[MACE-MPA-0 (machine-learned potential)] orthorhombic Au4K4S7Se [Imm2]: largest normal-mode wavenumber at the simulation cell's Brillouin-zone center = 303.9 cm-1, excess enthalpy over a mechanical mixture of P4/mbm KAuSe2 and P4/mbm KAuS2 = 0.028 meV per atom
[SevenNet-l3i5 (machine-learned potential)] monoclinic HgMgS4Te4Zn6 [Pm]: largest normal-mode wavenumber at the simulation cell's Brillouin-zone center = 292.7 cm-1, excess enthalpy over a mechanical mixture of R3m MgZn3S2Te2 and R3m HgZn3S2Te2 = 0.056 meV per atom
[PET-OMat-S (machine-learned potential)] orthorhombic Au6CuLa8Li [Fmm2]: largest normal-mode wavenumber at the simulation cell's Brillouin-zone center = 346.7 cm-1, excess enthalpy over a mechanical mixture of Pmm2 La4Au3Cu and Pmm2 La4Au3Li = -0.922 meV per atom
[PET-OMAD-S (machine-learned potential)] Hf5TiRh8In2 [P2/m]: largest normal-mode wavenumber at the simulation cell's Brillouin-zone center = 237.8 cm-1, excess enthalpy over a mechanical mixture of R-3m Hf3Rh4In and R-3m Ti3Rh4In = 2.805 meV per atom
[r2SCAN] monoclinic Li2NbO16Ta5 [Pc]: largest normal-mode wavenumber at the simulation cell's Brillouin-zone center = 923.0 cm-1, excess enthalpy over a mechanical mixture of P21/c LiNb3O8 and P21/c LiTa3O8 = -1.027 meV per atom
[PET-OMAD-S (machine-learned potential)] Sc4Sb4SeS3 [I4mm]: largest normal-mode wavenumber at the simulation cell's Brillouin-zone center = 280.2 cm-1
[PET-OMat-S+D3(BJ) (machine-learned potential)] Cd3ZnSTeSe2 [Amm2]: largest normal-mode wavenumber at the simulation cell's Brillouin-zone center = 241.3 cm-1, excess enthalpy over a mechanical mixture of Amm2 Cd3ZnSTe3 and Amm2 Cd3ZnSSe3 = 24.07 meV per atom
[MACE-MPA-0 (machine-learned potential)] Sr2Cu3S4O [Imm2]: largest normal-mode wavenumber at the simulation cell's Brillouin-zone center = 328.7 cm-1
[r2SCAN] Mn2Fe2Ni2Pd [Imm2] (remark: doubtful): largest normal-mode wavenumber at the simulation cell's Brillouin-zone center = 303.0 cm-1, excess enthalpy over a mechanical mixture of Imm2 Mn2Fe2Pd3 and Imm2 Mn2Fe2Ni3 = 10.33 meV per atom
[PET-MAD-S 1.6 (machine-learned potential)] monoclinic Pb6S6Se3Sn4Te [Cm]: largest normal-mode wavenumber at the simulation cell's Brillouin-zone center = 239.9 cm-1, excess enthalpy over a mechanical mixture of R3m Pb3Sn2S3Se2 and R3m Pb3Sn2S3Te2 = 3.071 meV per atom
[MACE-MPA-0+D3(BJ) (machine-learned potential)] rhombohedral B2BaBiO7Sb [R3]: largest normal-mode wavenumber at the simulation cell's Brillouin-zone center = 961.9 cm-1
[PBEsol] triclinic Al4AsB2N2P3 [P1]: largest normal-mode wavenumber at the simulation cell's Brillouin-zone center = 873.5 cm-1, excess enthalpy over a mechanical mixture of Cm Al2BNP2 and Cm Al2BNAs2 = -1.114 meV per atom
[r2SCAN] zinc-blende cuprous chloride [F-43m]: largest normal-mode wavenumber at the simulation cell's Brillouin-zone center = 246.9 cm-1
[SevenNet-0 (machine-learned potential)] orthorhombic Ag3Al4Co2Cu [Amm2]: largest normal-mode wavenumber at the simulation cell's Brillouin-zone center = 286.0 cm-1
[PET-OMat-S (machine-learned potential)] tetragonal HgS4SnZn2 [P-42m]: largest normal-mode wavenumber at the simulation cell's Brillouin-zone center = 279.0 cm-1
[PBEsol] monoclinic Mn2NiO16PtS4 [C2/m]: largest normal-mode wavenumber at the simulation cell's Brillouin-zone center = 1206 cm-1, largest local spin magnetic moment μ_spin = 4.431 μB
[SG4] cubic AlBiO6Pb2 [Fm-3m]: largest normal-mode wavenumber at the simulation cell's Brillouin-zone center = 721.5 cm-1
[PET-OMat-S (machine-learned potential)] Hf3Sn5B4N4 [Cm] (remark: doubtful: it relaxed to a cell whose proportions differ from the given one's by over 8%): largest normal-mode wavenumber at the simulation cell's Brillouin-zone center = 990.0 cm-1
[SevenNet-0 (machine-learned potential)] trigonal Ca3Fe2O9Ru [P-3m1]: largest normal-mode wavenumber at the simulation cell's Brillouin-zone center = 727.6 cm-1
[PBEsol] cubic Pb3Si2Zn [Pn-3m]: largest normal-mode wavenumber at the simulation cell's Brillouin-zone center = 206.2 cm-1
[PBEsol] monoclinic O6SbSrV [Cm]: largest normal-mode wavenumber at the simulation cell's Brillouin-zone center = 889.0 cm-1
[PET-OMat-S (machine-learned potential)] monoclinic Au2CuGeMg4 [C2/m]: largest normal-mode wavenumber at the simulation cell's Brillouin-zone center = 261.1 cm-1, excess enthalpy over a mechanical mixture of R-3m Mg4Au3Ge and R-3m Mg4Cu3Ge = -2.357 meV per atom
[rVV10] CrCl2I [Cmcm] (remark: not the ground state): largest normal-mode wavenumber at the simulation cell's Brillouin-zone center = 362.3 cm-1, largest local spin magnetic moment μ_spin = 2.803 μB
[PET-MAD-S 1.6 (machine-learned potential)] orthorhombic BaCa2F18Ti3 [Immm]: largest normal-mode wavenumber at the simulation cell's Brillouin-zone center = 675.8 cm-1
[MACE-MPA-0 (machine-learned potential)] tetragonal Ba6GeO2Si [I-42m]: largest normal-mode wavenumber at the simulation cell's Brillouin-zone center = 270.0 cm-1
[MACE-MPA-0 (machine-learned potential)] orthorhombic AuBaCuP4 [Fdd2]: largest normal-mode wavenumber at the simulation cell's Brillouin-zone center = 362.3 cm-1, excess enthalpy over a mechanical mixture of Fddd BaAu2P4 and Fddd BaCu2P4 = 1.006 meV per atom
[PET-OMAD-S (machine-learned potential)] monoclinic As3Bi5Se12 [Pm] (remark: doubtful: it relaxed to a cell whose proportions differ from the given one's by over 8%): largest normal-mode wavenumber at the simulation cell's Brillouin-zone center = 235.9 cm-1, excess enthalpy over a mechanical mixture of Pnma Bi2Se3 and Pnma As2Se3 = 26.86 meV per atom
[r2SCAN] orthorhombic CoCuFeSn2 [Pmma] (remark: doubtful): largest normal-mode wavenumber at the simulation cell's Brillouin-zone center = 271.2 cm-1
[MACE-MPA-0 (machine-learned potential)] tetragonal AlBaGaIn6 [P4mm] (remark: doubtful: it relaxed to a cell whose proportions differ from the given one's by over 8%): largest normal-mode wavenumber at the simulation cell's Brillouin-zone center = 232.2 cm-1, excess enthalpy over a mechanical mixture of P4/mmm BaIn6Ga2 and P4/mmm BaIn6Al2 = 0.073 meV per atom
[PET-OMAD-S (machine-learned potential)] monoclinic Ag4AlGa2InS8 [C2/m]: largest normal-mode wavenumber at the simulation cell's Brillouin-zone center = 422.6 cm-1, excess enthalpy over a mechanical mixture of P-3m1 Ag2InGaS4 and P-3m1 Ag2AlGaS4 = -0.267 meV per atom
[PET-MAD-S 1.6 (machine-learned potential)] BaCaPb4 [Pnma]: largest normal-mode wavenumber at the simulation cell's Brillouin-zone center = 178.5 cm-1
[PET-OMAD-S (machine-learned potential)] Ca3La6B2CSn3 [C2/m]: largest normal-mode wavenumber at the simulation cell's Brillouin-zone center = 394.9 cm-1, excess enthalpy over a mechanical mixture of P4/mmm CaLa2CSn and P4/mmm CaLa2BSn = -0.894 meV per atom